First-principles data

Formula & Space group & Case & Functional & Remark & ΔH$_{f}$ [eV per atom] \\
\hline
WAu$_{2}$ & P6/mmm & - & RPA@r2SCAN & doubtful: it includes the strain energy of another functional's geometry & 0.56 \\
Cd$_{2}$SnO$_{4}$ (cadmium stannate) & Fddd & - & LDA & doubtful: it includes the strain energy of another functional's geometry & -1.41 \\
WMnFeAl & F$\bar{4}$3m & - & r²SCAN & - & -0.10 \\
Ca$_{3}$HfRh$_{8}$ & P3m1 & - & HSE06 & doubtful: it includes the strain energy of another functional's geometry & -0.51 \\
MnFe$_{5}$PtNi & Amm2 & - & WC & doubtful: it includes the strain energy of another functional's geometry & 0.05 \\
Ni$_{6}$CuAu & P2/m & - & r²SCAN & - & 0.10 \\
PdCoSn$_{6}$ & R$\bar{3}$ & - & optPBE-vdW & doubtful: it includes the strain energy of another functional's geometry & -0.03 \\
Cr$_{2}$TaMoC$_{4}$ & Pmm2 & - & MACE-MPA-0 (machine-learned potential) & - & -0.02 \\
Ti$_{3}$MoCu$_{3}$ & R3m & - & SevenNet-0 (machine-learned potential) & doubtful: it relaxed to a cell whose proportions differ from the given one's by over 8% & -0.04 \\
ZnV2S6 & C2/m & - & rev-vdW-DF2 & - & -0.73 \\
MgGaF$_{5}$ & P$\bar{1}$ & - & PBEsol & - & -2.88 \\
LaIrPdSb$_{2}$ & P4/nmm & - & r²SCAN & - & -0.94 \\
Y$_{6}$As$_{2}$Sb$_{3}$Bi & C2/m & - & r²SCAN & - & -1.48 \\
Ti$_{2}$Nb$_{2}$Ge$_{3}$ & R$\bar{3}$m & - & r²SCAN & - & -0.29 \\
Hg3S2Te & Cc & Cc order & PET-OMat-S (machine-learned potential) & - & -0.12 \\
C8H18N2O4 & C2/m & - & r2SCAN+D3(BJ)-ATM & - & -0.46 \\